α-cristobalite SiO2(101) surface with 4.9 single silanol groups per nm², band of the O-H stretch of weakly hydrogen-bonded OH bonded to Si (one mode per cell) at the reacting site before the step O-MoOCl3* + H2S → O-MoOCl2(SH)* + HCl (earlier: MoOCl4 binds at O-H and loses Cl as HCl), in-plane cell area of 1.6 nm² / rev-vdW-DF2 / mean length of the stretching bonds 0.973 Å
AlN(10-10), with one NH2 on each top Al and one H on each top N, band of the symmetric Hf-N stretch of NH2 bonded to Hf (one mode per cell) at the reacting site before the step N-H* + N-Hf(NH2)3* → (N)2Hf(NH2)2* + NH3 (earlier: HfCl4 binds at N-H and loses Cl as HCl, then NH3 replaces the grafted group's Cl with NH2, releasing HCl (three times)), 0.9 nm² cell / r2SCAN+rVV10 / mean length of the stretching bonds 2.062 Å / Cartesian force constant between the bond's two atoms (along the bond) 16.0 eV/Å² / share of the named motion in the band 71 %
bare Ir(111), band of the Al-C stretch of CH3 bonded to Al (mixed with the rock of CH3 bonded to Al; one mode per cell) at the reacting site before the step Cl* + AlMe2* → AlMe2Cl (earlier: AlMe2Cl monomer dissociates at its bond to Cl), 1.0 nm² cell / rev-vdW-DF2 / mean length of the stretching bonds 1.954 Å
hydroxylated α-Al2O3(0001) with a bridging OH density of 15.3 nm⁻², band of the Al-O stretch of OH bonded to two Al (one mode per cell) at the reacting site before the step O-HfCl3* + H2O → O-HfCl2(OH)* + HCl (earlier: HfCl4 binds at O-H and loses Cl as HCl), in-plane cell area of 1.4 nm² / DFT-PBEsol / mean length of the stretching bonds 1.812 Å
bare silicon (001) surface with a 2×1 reconstruction, band of the symmetric Si-Cl stretch of Cl bonded to Si (one mode per cell) at the reacting site after the step SiH2Cl2(g) → SiHCl2* + H* (at the two atoms of one dimer (bare Si and bare C)), in-plane cell area of 2.4 nm² / rev-vdW-DF2 (remark: the product may have lower forms) / mean length of the stretching bonds 2.071 Å
β-Si3N4(0001) covered with NH2 (6.0 nm⁻²) and NH (6.0 nm⁻²), band of the C-C stretch of CH3 bonded to C (mixed with the skeletal bend at C bonded to three C and Hf; one mode per cell) at the reacting site after the step N-H* + Hf(MeCp)2Me(OMe) → N-Hf(MeCp)2(OMe)* + CH4, in-plane cell area of 1.5 nm² / r2SCAN+rVV10 (remark: the product may have lower forms) / mean length of the stretching bonds 1.495 Å / Cartesian force constant between the bond's two atoms (along the bond) 21.9 eV/Å² / share of the named motion in the band 40 %
OH-terminated amorphous InGaZnO4 (6.9 OH nm⁻²), band of the antisymmetric Si-Cl stretch of Cl bonded to Si (2 modes per cell) at the reacting site after the step O-Si(SiCl3)Cl2* + H2O → O-Si(SiCl3)Cl(OH)* + HCl (earlier: Si2Cl6 binds at O-H and loses Cl as HCl; SiCl3 = trichlorosilyl), in-plane cell area of 1.2 nm² / DFT-PBEsol (remark: one small patch, and a learned potential made the glass; another conformer than in r2SCAN+rVV10; the product may have lower forms) / mean length of the stretching bonds 2.050 Å
pristine Ru(0001), band of the Ru-O stretch of O bonded to Mo and Ru (mixed with the Mo-Cl stretch of Cl bonded to Mo; one mode per cell) at the reacting site after the step MoO2Cl2 → MoOCl2* + O*, in-plane cell area of 1.0 nm² / rev-vdW-DF2 (remark: the product may have lower forms) / mean length of the stretching bonds 2.110 Å
hydroxylated (-111) face of monoclinic-phase HfO2 with singly coordinated OH at 2.3 nm⁻² and bridging OH at 2.3 nm⁻², band of the Si-N stretch of N bonded to two C, Hf and Si (mixed with the symmetric Si-C stretch of CH3 bonded to Si; one mode per cell) at the reacting site after the step O-H* + SiMe2(NMe2)2 → O-SiMe2(NMe2)* + HNMe2, in-plane cell area of 1.3 nm² / DFT-PBEsol (remark: the product may have lower forms) / mean length of the stretching bonds 1.830 Å